Calculated properties

## Mo4VSi3 (I4/mcm, no. 140)
r2SCAN meta-GGA results
ρ × λ (worst axis): 18.6 ×10⁻¹⁶ Ω m²

## KEuN3H6 (P21/c, no. 14)
r2SCAN meta-GGA results
ρ × λ (worst axis): 212 ×10⁻¹⁶ Ω m²
spin polarisation of the current: -43 %